Q: What does GLLB-SC give for orthorhombic silica (SiO2) (Ima2) (-0.8% biaxial strain in the (001) plane)?
A: The computed electronic band gap is 10.33 eV.
Experiment gives unstrained SiO2 (phase not stated) a band gap of 8.95 eV.

Task: estimate the HSE06 result for InAl3P2As2 (Pm) (+2.4% biaxial strain in the (001) plane, other dimensions held).
Answer: computed electronic band gap 1.75 eV

Q: What does TPSS give for tetragonal CaHf2O6Pb (P4/mmm)?
A: The computed electronic band gap is 3.09 eV.

Q: What does PBE give for rock salt zirconium carbide (at 10 GPa)?
A: The computed electronic band gap is 0.00 eV.